Simulation summary

r2SCAN predicts that WOs3Ir (P21/m) has a compression modulus of 398 GPa.

r2SCAN gives rhombohedral NaCeSe2 (R-3m, No. 166) a compression modulus of 37 GPa.

r2SCAN gives trigonal BeAlB2 (P3m1, No. 156) a compression modulus of 130 GPa.

r2SCAN predicts that NaSrTlSn (F-43m) has a compression modulus of 29 GPa.

r2SCAN predicts that Ni2HfGa (Fm-3m) has a compression modulus of 176 GPa.

r2SCAN+rVV10 gives monoclinic Mg2CdSb2 (Cm, No. 8) a compression modulus of 48 GPa.

r2SCAN predicts that cubic FeBe4Al (F-43m, No. 216) (ISPIN = 1) has a compression modulus of 161 GPa.

r2SCAN+rVV10 predicts that orthorhombic lanthanum tantalate has a compression modulus of 147 GPa.

r2SCAN+rVV10 gives monoclinic sodium antimony disulfide a compression modulus of 30 GPa.

r2SCAN gives cubic NbRu3B (Pm-3m, No. 221) (ISPIN = 1) a compression modulus of 284 GPa.

r2SCAN predicts that monoclinic PdUO4 (P2_1/c, No. 14) has a compression modulus of 111 GPa.

PBE predicts that triclinic Ni9As (P-1, No. 2) has a compression modulus of 189 GPa.